Calculated properties

When the gas-phase dissociation CF3OCHF2 → CF3OCF2 + H (parent molecule: difluoromethyl trifluoromethyl ether) is calculated with CCSD(T)//ωB97X-D3(BJ) (remark: not checked against measurements), the bond dissociation energy D_0 is 4.48 eV.
When CHCNC* → CHC* + CN* on Ru(10-15) is calculated with harmonic transition-state theory on optB88-vdW//rev-vdW-DF2 (remark: the same calculation in rev-vdW-DF2 missed its lab check on barriers), the log10(kf/s⁻¹) at 200 °C is 8.4, the log10(kf/s⁻¹) at 300 °C is 9.4, the log10(kf/s⁻¹) at 400 °C is 10.2 and the log10(k_rev/s⁻¹) at 300 °C, per site at unit coverages is -7.1.
We ran optB88-vdW//r²SCAN+rVV10 on the reaction Ru(PhEt)(Et-chd) → Ru(PhEt)* + Et-chd* (Ru(PhEt)(Et-chd) = (1-ethyl-1,4-cyclohexadiene)(ethylbenzene)ruthenium) at a full inhibitor layer of bis(dimethylamino)dimethylsilane (bound by SiMe2(NMe2)2 → SiC4H12N* + C2H6N*; 1.1 per nm²), less one molecule per cell, on clean TiN(100) (1.78 nm² cell) (remark: not checked against measurements) and found that its energy of the adsorbed products relative to the separated reactants is -2.23 eV.
We ran r²SCAN molecular dynamics on the recoil ejection of SiF from the surface of Cl-terminated Si(111) (initially one Cl per surface Si) with 7.8 Cl atoms per nm² replaced by F (kick along the outward normal to the group SiF as a whole, which has 3 Si-Si bonds to the surface and whose Si lies 1.61 Å below the highest atom, 1.15 nm² cell at 0 K, one trajectory after a recoil of 7.584 eV) and found that its normal component of the SiF kinetic energy after 118.43 fs is 0.89 eV.
We ran r2SCAN on an In atom (bonded to 5 O; 3.78 Å from the defect) at an O vacancy holding one H (charge -1; as H on metal; the missing O was bonded to 2 In and 1 Ga; nearest metals In at 1.4 Å, In at 1.8 Å, Ga at 2.3 Å, Zn at 3.4 Å and Zn at 3.4 Å) in non-crystalline In–Ga–Zn oxide with [In]:[Ga]:[Zn] = 1:3:2 (remark: such values missed their lab check, which had only other elements; a learned potential made the glass; metals trap two of the electrons, and in HSE06 such forms are almost never as stable as charge +1) and found that its C_Q(¹¹⁵In) is 224 MHz and its ηQ is 0.25.
We ran r2SCAN on a Cu dopant on a Zr site in monoclinic zirconium(IV) oxide [P21/c, no. 14] (charge -3) (remark: such values missed their lab check) and found that its ΔEB(O 1s) w.r.t. perfect bulk (initial-state approx., 1 atom, 3.0 Å from defect center) is -0.42 eV, its initial-state O 1s BE shift vs. pristine bulk (one atom at 3.1 Å from the defect center, lower-valued of 2 distinct environments there) is -1.14 eV and its initial-state O 1s core-level binding energy shift relative to the pristine crystal for an atom 3.1 Å from the defect center (higher value of 2 inequivalent site types at that distance) is -0.44 eV.
We ran RPBE//r²SCAN+rVV10 on the reaction HCl(g) → HCl(surface, split or whole) on HCl-modified hydroxylated α-quartz SiO2(0001), starting from 9.7 geminal silanols per nm² and adsorbing 4.2 HCl per nm² (1.44 nm² cell) (remark: not checked against measurements) and found that its mean reaction energy between zero coverage and this coverage is -0.01 eV and its ΔEr averaged over the coverage interval starting at 2.8 nm⁻² and ending at this coverage is 0.00 eV.
We ran r²SCAN+SOC on ZrNiAl [P-62m] (r2SCAN structure) and found that its areal ballistic conductance for transport normal to the (0001) plane is 0.574 ×10¹⁵ S/m², its areal ballistic conductance for transport normal to the (10-10) plane is 0.122 ×10¹⁵ S/m², its areal ballistic conductance for transport normal to the (11-20) plane is 0.122 ×10¹⁵ S/m² and its areal ballistic conductance for transport normal to the (10-11) plane is 0.500 ×10¹⁵ S/m².